{"formula": "transition state in the aqueous oxidation of the Ge-Ge bond of GeH3-GeH3 (a cluster model of germanium) by H2O2 with NH3", "case": "3 further explicit waters, etchant at 1 mol/L, its parts already together, one-step oxidation; at this point: 2 Ge-O bonds form, Ge-Ge breaks and O-O breaks", "xc": "B3LYP-D4/C-PCM", "interatomic distance r(Ge-Ge) for the bond to the departing group [Å]": 2.574, "unsigned wavenumber of the imaginary mode [cm^-1]": 521, "d(Ge–O) of the forming bond [Å]": 2.270, "attack angle relative to the bond to the leaving group [deg]": 54}